Task: estimate the r2SCAN result for a ruthenium-for-indium substitution in blue gold (In$_{2}$Au) (12.5% Ru doping) (remark: doubtful).
Answer: total magnetic moment per cell 1.979 μB

Q: What does HSE06 give for an iodine-for-tellurium substitution (site 3 of 4) in orthorhombic VMo$_{2}$WTe$_{8}$ (space group Pmm2) (1 in every 16 substituted)?
A: The total magnetic moment per cell is 1 μB and the maximum spin magnetic moment on a single atom is 1.800 μB.

Task: estimate the vdW-DF2 result for a tantalum-for-vanadium substitution (site 2 of 3) in monoclinic V$_{5}$S$_{8}$ (space group C2/m) (1 in every 10 substituted) (remark: doubtful: the cells may be in different spin or electronic states, so their differences needn't come from the stated change).
Answer: total magnetic moment per cell 14.94 μB

Q: What does HSE12s give for a lead-for-tin substitution in monoclinic Pt$_{2}$SnVSe$_{8}$ (space group P2/m) (1 in every 4 substituted) (remark: doubtful: the cells may differ in a second way, such as a distortion that only some of them made, so their differences needn't come from the stated change)?
A: The total magnetic moment per cell is 6.359 μB and the maximum spin magnetic moment on a single atom is 1.839 μB.

Q: What does AM05 give for a silver-for-mercury substitution (site 1 of 2) in tetragonal AlHg$_{2}$LiSe$_{4}$ (space group I$\bar{4}$) (1 in every 10 substituted) (remark: doubtful)?
A: The total magnetic moment per cell is 0.002 μB and the maximum spin magnetic moment on a single atom is 0.000 μB.

Q: What does PBEsol give for O substituting for F in cubic Rb2TiF6 (space group Fm-3m) (1 in 24)?
A: The total magnetic moment per cell is 1 μB and the maximum spin magnetic moment on a single atom is 0.773 μB.

Q: What does TASK give for a gold-for-zinc substitution in monoclinic ZnN$_{6}$ (space group C2) (25% Au doping)?
A: The total magnetic moment per cell is 1 μB and the maximum spin magnetic moment on a single atom is 0.413 μB.

Task: estimate the PBEsol result for a hydrogen-for-oxygen substitution (6-fold site) in tetragonal MgBaO$_{2}$ (space group P4/nmm) (1 in every 16 substituted) (remark: doubtful: the cell isn't fully relaxed).
Answer: total magnetic moment per cell 0.102 μB and maximum spin magnetic moment on a single atom 0.004 μB